According to r2SCAN+rVV10, the ZrSSe/phosphorene vdW heterojunction has an interface binding energy of 16.7 meV/Å^2, a vertical distance between the layers of 3.42 angstrom and an interfacial dipole step ΔV of 0.0881 eV.

According to r2SCAN+rVV10, the ZrSSe/WSSe vdW heterojunction has an interface binding energy of 15.8 meV/Å^2, a vertical distance between the layers of 3.51 angstrom and an interfacial dipole step ΔV of 0.112 eV.

According to r2SCAN+rVV10, the WSSe/MoTeS vdW heterojunction has an interface binding energy of 18.0 meV/Å^2, a vertical distance between the layers of 3.44 angstrom and an interfacial dipole step ΔV of -0.122 eV.

According to r2SCAN+rVV10, the MoS2/ZrS2 vdW heterojunction has an interface binding energy of 15.6 meV/Å^2, a vertical distance between the layers of 3.32 angstrom and an interfacial dipole step ΔV of -0.0259 eV.

According to r2SCAN+rVV10, the MoTeS/PtTe2 vdW heterojunction (remark: unreliable, as it has next to no gap) has an interface binding energy of 16.7 meV/Å^2, a vertical distance between the layers of 3.51 angstrom and an interfacial dipole step ΔV of 0.306 eV.